Calculated properties

According to r²SCAN, BeCdS2 [Pmc2_1, #26] has a 4d orbital population per Cd atom (occupied states) of 10, a barycentre of the filled part of the Cd 4d band referenced to the valence band edge E_v of -7.89 eV, a 3p orbital population per S atom (occupied states) of 4.9 and a barycentre of the filled part of the S 3p band referenced to the valence band edge E_v of -2.60 eV. According to r²SCAN, Sn4Ni2EuCe [Amm2, #38] has a net magnetization of 0.0 μB per atom. According to r²SCAN, NiRhAl2 [P4/mmm] has a plasma frequency of 6.06 eV, a r.m.s. Fermi speed of 5.91 ×10⁵ m/s, a ρλ of 8.56 ×10⁻¹⁶ Ω m², a smallest principal plasma frequency of 4.68 eV, a largest principal plasma frequency of 6.64 eV and a ρλ product along the best axis of 6.97 ×10⁻¹⁶ Ω m². According to r²SCAN, Y3Ru2Ir [P4/mmm] has a (ρλ)_max (worst transport axis) of 11.6 ×10⁻¹⁶ Ω m². According to r²SCAN, ordered TiGe0.5Si1.5 [C222_1, #20] has an imaginary part of the interband dielectric function at 3 eV of 19 and an imaginary part of the interband dielectric function at 5 eV of 20. At the r2SCAN+U level, PaFe2CoO6 [Pc, #7] shows a saturation magnetisation μ_0M_s of 0.21 T. According to r2SCAN+rVV10, C8H9N3O2S2 [P-1, #2] has a 2p orbital population per N atom (occupied states) of 3.3, a barycentre of the filled part of the N 2p band referenced to the valence band edge E_v of -3.98 eV, a 3p orbital population per S atom (occupied states) of 2.6 and a barycentre of the filled part of the S 3p band referenced to the valence band edge E_v of -3.70 eV. At the r2SCAN+rVV10 level, C7H7Ag2BrO8S [P-1, #2] shows a shortest Ag–O bond length of 2.19 Å. At the r²SCAN level, Sr4RhTaO8 [Cmmm] shows a pressure derivative of the band gap of 27.4 meV/GPa, a calculated ∂E_g/∂(ln V) of -3.89 eV, a calculated derivative of the smallest direct gap with respect to ln V of -5.31 eV and a bulk modulus of 142 GPa. According to r²SCAN, Zr2Np2O5Se2 [I4/mmm, #139] has an in-plane (ab) hole effective mass of 2.9 m₀. According to r²SCAN, GaPd2Sr8 [Cm, #8] has a strontium 4d density of states at the Fermi energy per eV per strontium atom of 0.45, a palladium 4d density of states at the Fermi energy per eV per palladium atom of 0.049, a gallium 4s density of states at the Fermi energy per eV per gallium atom of 0.017 and a gallium 4p density of states at the Fermi energy per eV per gallium atom of 0.85. According to r²SCAN, filled skutterudite Ru4EuP12 has a phosphorus 3p band centre (filled states only, Fermi level at zero) of -3.68 eV. According to r²SCAN, CaGe3 [I4/mmm] has a K_0 of 55 GPa. At the r²SCAN level, NiHfSi3 [Cmmm, #65] shows a 5d orbital population per Hf atom (occupied states) of 3.3, a hafnium 5d band centre (filled states only, Fermi level at zero) of -3.59 eV, a 3d orbital population per Ni atom (occupied states) of 8.9, a nickel 3d band centre (filled states only, Fermi level at zero) of -3.98 eV, a 3p orbital population per Si atom (occupied states) of 2.9 and a silicon 3p band centre (filled states only, Fermi level at zero) of -5.17 eV. At the r2SCAN+U shifted to the HSE06 gap level, Cs2MnAsO7C [P2_1/m, #11] shows a n_∞ of 1.67, an electronic contribution to the dielectric constant of 2.79, a refractive index n (λ = 589 nm) of 1.70, an optical birefringence (λ → ∞) of 0.151, a 589 nm birefringence of 0.178 and an Abbe's number of 26. At the r²SCAN level, Co2U [Fd-3m, #227] shows a principal EFG component V_zz at the U site of 0.00 ×10²¹ V/m², a principal EFG component V_zz at the Co site of -2.08 ×10²¹ V/m², an EFG asymmetry parameter η at the Co site of 0.00, a magnitude of C_Q(Co) of 21.1 MHz and a frequency of the uppermost Co NQR line of 4.53 MHz. According to r²SCAN, Ga3Pt12Sb [P4/mmm, #123] has a plasma frequency of 2.30 eV, a r.m.s. Fermi speed of 2.67 ×10⁵ m/s, a ρλ of 27.0 ×10⁻¹⁶ Ω m², a smallest principal plasma frequency of 1.34 eV, a largest principal plasma frequency of 2.65 eV and a ρλ product along the best axis of 21.1 ×10⁻¹⁶ Ω m². According to r²SCAN, Ta3Ga2 [P4/mbm] has an imaginary part of the interband dielectric function at 3 eV of 15 and an imaginary part of the interband dielectric function at 5 eV of 11. At the r2SCAN shifted to the HSE06 gap level, β-Ca2SiO4 [P21/c] shows a principal index of refraction at λ = 589 nm with vibration direction 13° from c of 1.74, a real part of the refractive index at 589 nm with the electric field 14° off the a axis of 1.74 and a refractive index along the b axis at 589 nm of 1.76. Measurements on it find a refractive index of 1.715 (β (larnite), at 589 nm). According to r²SCAN, PbSrGeO4 [P2_12_12_1, #19] has a pressure derivative of the band gap of -1.0 meV/GPa, a calculated ∂E_g/∂(ln V) of 0.06 eV, a calculated derivative of the smallest direct gap with respect to ln V of -0.81 eV and a bulk modulus of 63.6 GPa. At the r2SCAN+rVV10 level, NaInCl3 [R3] shows a 5s orbital population per In atom (occupied states) of 1.4, a barycentre of the filled part of the In 5s band referenced to the valence band edge E_v of -3.13 eV, a 5p orbital population per In atom (occupied states) of 1.1, a 3p orbital population per Cl atom (occupied states) of 5.5 and a barycentre of the filled part of the Cl 3p band referenced to the valence band edge E_v of -2.63 eV. According to r²SCAN, SnNiDy [P-62m, #189] has an electronic density of states at the Fermi level N(E_F) of 0.35 per eV per atom. According to r2SCAN+rVV10, La3C2Br3 [C222_1, #20] has a calculated energy gap of 0.0 eV. According to r2SCAN+rVV10, NbTaCTe2 [P3m1, #156] has an imaginary part of the interband dielectric function at 0.5 eV of 40, an imaginary part of the interband dielectric function at 0.75 eV of 30, an imaginary part of the interband dielectric function at 1 eV of 22, an imaginary part of the interband dielectric function at 1.25 eV of 17, an imaginary part of the interband dielectric function at 1.5 eV of 22 and an imaginary part of the interband dielectric function at 2 eV of 9.6.